Calculated properties

Formula & Case & Functional & Mean nearest-neighbour distance [Å] & z$_{max}$ − z$_{min}$ of the slab's atomic positions [Å] & Smallest interatomic separation [Å] \\
\hline
fluorite-type PtSn$_2$ & (111) surface plane, 7.4-Å-thick slab & PBEsol & 2.769 & 5.581 & 2.734 \\